{"formula": "amorphous oxide with a metal composition of In:Ga:Zn = 1:1:2", "case": "O atom (bonded to 2 In and 2 Zn; 3.33 Å from the defect) at an O vacancy (charge +2; the missing O was bonded to 4 Zn; nearest metals Zn at 2.2 Å, Zn at 2.5 Å, Zn at 2.6 Å, Ga at 3.3 Å and Ga at 3.6 Å)", "xc": "r2SCAN", "remark": "such values missed their lab check; a learned potential made the glass", "¹⁷O quadrupolar coupling constant C_Q [MHz]": -2.41, "asymmetry η_Q of the quadrupole coupling tensor": 0.19}
{"formula": "amorphous oxide with a metal composition of In:Ga:Zn = 1:3:2", "case": "O atom (bonded to 2 In and 1 Ga; 3.29 Å from the defect) at an O vacancy (charge +2; the missing O was bonded to 1 In, 2 Ga and 1 Zn; nearest metals In at 2.0 Å, Ga at 2.3 Å, Zn at 2.4 Å, Ga at 2.4 Å and In at 2.7 Å)", "xc": "LAK on r2SCAN geometries", "remark": "such values missed their lab check; a learned potential made the glass; includes a lasting rearrangement of the glass", "¹⁷O quadrupolar coupling constant C_Q [MHz]": 3.62}